Compound  Symmetry  observed  Method  Remark  Formation energy [eV per atom]
Ca2SiSe5  Cm  -  HSE06  -  -1.16
CoIn2  P4/mmm  -  PBEsol  -  -0.02
AgBS2  I-42d  -  LAK  doubtful: it includes the strain energy of another functional's geometry  -0.37
Ca4IrRh3Ag2  Cm  -  r2SCAN  -  -0.32
Cd4S3Te  P-4m2  -  HSE06  doubtful: it includes the strain energy of another functional's geometry  -0.71
Cd3Nb2O8  C2/m  -  MACE-MPA-0 (machine-learned potential)  -  -2.01
Nb4AlGeC2  P-6m2  -  rSCAN  doubtful: it includes the strain energy of another functional's geometry  -0.64
Li4Mg2Cd2Bi3Sb  Fmm2  -  PET-MAD-S 1.6 (machine-learned potential)  -  -0.49
Y3RuAl3Sn2  P-62m  -  MACE-MPA-0 (machine-learned potential)  -  -0.65
Ba2TiSnS6  Fm-3m  -  PBEsol  -  -1.34
Cd4Mg2Se3STe2  C2  -  PBEsol+D3(BJ)  doubtful: it includes the strain energy of another functional's geometry  -0.62
AgCu5  R32  -  PBEsol  -  0.08
HfZr3Ru4Sb4  P-43m  -  r2SCAN  -  -0.65
SnGe3Se4  Pm  -  r²SCAN+rVV10  -  -0.27
MoAl4  I4/m  -  HSE06  doubtful: it includes the strain energy of another functional's geometry  -0.25
AgAl3As2Te2  P-4m2  -  SCAN+rVV10  -  -0.44
RbPtO6Br  P312  -  r2SCAN  -  -0.38
TiRh  P2/m  TiRh (phase not stated): formation enthalpy -0.741 eV/atom (calorimetry at 1400 K, high-temperature mixing calorimetry)  r2SCAN  -  -0.82
Rb2PbZnF6  Fm-3m  -  PET-MAD-S 1.6 (machine-learned potential)  -  -2.77
Cs4OI2  I4/mmm  -  MS-PBEl  -  -1.37
Y2Ag2Se3S  Cm  -  PET-OMAD-S (machine-learned potential)  -  -1.25
TaRhPtCu  F-43m  -  AM05  -  -0.40
CaRhSn  P4/nmm  -  HSE06  -  -0.79
Zr2AgAs4  P-4m2  -  OFR2  -  -0.73
Mg4TaNbN6  C2  -  optB88-vdW  -  -1.30
Ca2AuCu  Amm2  -  r2SCAN  -  -0.50
CdZn4SeTe4  Imm2  -  r²SCAN+D3(BJ)  doubtful: it includes the strain energy of another functional's geometry  -0.58
Cu4Al  C2/m  -  rev-vdW-DF2  doubtful: it includes the strain energy of another functional's geometry  -0.15
BaMoSe4  I4_1/a  -  PBEsol  -  -0.77
AgCu  I4_1/amd  -  HSE06  doubtful: it includes the strain energy of another functional's geometry  0.09
Ni3In2Ge  P6/mmm  -  r2SCAN  -  -0.17
LaNbSe4  I41/a  -  r²SCAN+D3(BJ)  doubtful: it includes the strain energy of another functional's geometry  -1.31